DFT results

Formula & Case & Theory & Remark & Voronoi spin population of the atom [electrons] & net s-electron spin within the atom's projector augmented-wave sphere [electrons] & Atomic p spin population ρ_p (PAW sphere) [electrons] & d-orbital spin population in the atom's PAW sphere [electrons] \\
\hline
diamond cubic Si & point defect Pd_Si, charge -1, spin 1/2, about C1 symmetry, nucleus: Si with 4 Si at 2.35 to 2.36 Å, 5.97 Å from the atom with the most spin & HSE06 & not the lowest state that a search found; the ground state is unsure & 0.034 & 0.004 & 0.013 & 0.001 \\